tetragonal InCs2H5 in P4/mmm, -1% uniaxial strain along [110] by TASK → direction-averaged hole mass mh (harmonic mean) 1.077 m_e
tetragonal GaFeTi in I4mm, on the lattice of VFeGa by HSEsol → calculated energy band gap 0.00 eV
cubic NbCrBa2O6 in Fm-3m, +1.6% uniaxial strain along [111] by BLYP (remark: not the ground state) → magnetic moment per atom 0.30 μB/atom
monoclinic PdTaTe4 in Cm, +1% biaxial strain in the (100) plane by HSE06 hybrid DFT → calculated energy band gap 0.00 eV
GaNbO4 in C2/m, +4.5% biaxial strain in the (001) plane by MACE-MPA-0 (machine-learned potential) → strain-induced change in total energy 40.51 meV/atom, mean in-plane stress (negative in compression) 9.614 GPa
cubic ZnIrCrTi in F-43m, spins up-up-down-down by DFT (PBEsol) → density of states within about 0.4 eV of the Fermi energy 0.617 states/eV per atom, highest spin magnetic moment among all atomic sites 2.525 μB, E − E(FM start) 198.3 meV per Cr atom
SnGe3Se4 in I4/mmm by DFT (PBEsol) → V/N 22.8 A^3/atom
monoclinic C26H8F4N4S2 in P21/c, at 1.5 GPa by sX-LDA → calculated energy band gap 0.50 eV
monoclinic NiGe2P3 in Cm by PET-OMat-S (machine-learned potential) → B0 81 GPa
tetragonal Rh2NbMn in P4/mmm by SevenNet-l3i5 (machine-learned potential) (remark: doubtful: it relaxed to a cell whose proportions differ from the given one's by over 8%; without LO-TO splitting) → ω_max(Γ) 304 cm^-1
hexagonal TaCsCl3 in P63/mmc by PET-OMat-S (machine-learned potential) (remark: without LO-TO splitting) → ω_max(Γ) 306 cm^-1
triclinic ordered Cs0.4Na0.2Li0.4Br in P-1 by DFT-LDA (remark: doubtful: it includes the strain energy of another functional's geometry) → ΔE relative to the C2/m configuration 37.97 meV/atom